Q: What does r2SCAN give for the Cd<sub>2</sub>ZnS<sub>3</sub> (100) surface [Imm2, #44] (Cd<sub>2</sub>ZnS<sub>3</sub> termination above Cd<sub>2</sub>ZnS<sub>3</sub>)?
A: The Δz of surface Cd (positive away from the slab center) is -0.41 Å and the Δz of surface Zn (positive away from the slab center) is -0.52 Å.